DFT results

formula	space group	case	functional	result
orthorhombic BiIO4	Pca21, orthorhombic	O self-interstitial, in equilibrium with the phases into which the crystal would decompose	r2SCAN+rVV10 with HSE06 band edges	energy of formation for net charge +2 with the electron chemical potential at the VBM -0.19 eV; energy of formation for net charge +1 with the electron chemical potential at the VBM 0.64 eV; energy of formation for net charge 0 with the electron chemical potential at the VBM 1.77 eV; energy of formation for net charge -1 with the electron chemical potential at the VBM 3.61 eV; energy of formation for net charge -2 with the electron chemical potential at the VBM 5.10 eV
ABW-type LiZnPO4·H2O	-	(1 1 0) surface plane, terminated by half a layer of Li2H4 over O, from the bulk band edges	HSE06 hybrid DFT	electron affinity 1.77 eV
TbGa	Cmcm	(110) surface, ending in Tb over Ga	r2SCAN meta-GGA	vacuum work function 2.32 eV
Y5Si3C	P63/mcm	(0001) surface, ending in half a plane of Y2C over Y3Si3	r2SCAN meta-GGA	tensile surface stress τ averaged over in-plane directions 0.2 N/m